LaScMn₂Si₂C (space group #8) / r²SCAN / size of the Sc NMR quadrupolar coupling C_Q: 11.1 MHz / highest Sc NQR frequency: 2.32 MHz / V_zz(C): -2.08 ×10²¹ V/m² / C quadrupolar asymmetry parameter η_Q: 0.39
rubidium magnesium bismuth antimonide RbMg₄BiSb₂ (space group #123) / r2SCAN+rVV10 / size of the Mg NMR quadrupolar coupling C_Q: 8.46 MHz / highest Mg NQR frequency: 2.49 MHz / V_zz(Bi): 6.45 ×10²¹ V/m² / Bi quadrupolar asymmetry parameter η_Q: 0.00 / size of the Bi NMR quadrupolar coupling C_Q: 65.8 MHz / highest Bi NQR frequency: 11.0 MHz